Formula & System & Functional & Remark & Result \\
\hline
polar orthorhombic (Pca21) HfO2 with Lu on 6.25% of the cation sites and Ta on 6.25% of the cation sites & stress-free, one quasi-random Hf28Lu2Ta2O64 cell, single domain, axis 1 the long one and 3 along the polarization as counted from fluorite & DFT-PBEsol & not checked against measurements & piezoelectric constant e33 -1.32 C/m²; piezoelectric constant e31 -1.59 C/m²; piezoelectric constant e32 -1.39 C/m²; piezoelectric constant e15 -0.23 C/m²; piezoelectric constant e24 0.70 C/m² \\
Al$_{0.75}$Sc$_{0.25}$N (wurtzite), In content 12.5% of cation sites & σ = 0, monodomain, single SQS configuration, Al$_{30}$Sc$_{12}$In$_{6}$N$_{48}$ & DFT-r2SCAN & not checked against measurements & piezoelectric constant e33 1.95 C/m²; piezoelectric constant e31 -0.65 C/m²; piezoelectric constant e15 -0.29 C/m²; piezoelectric constant e31,f of a clamped film -1.62 C/m² \\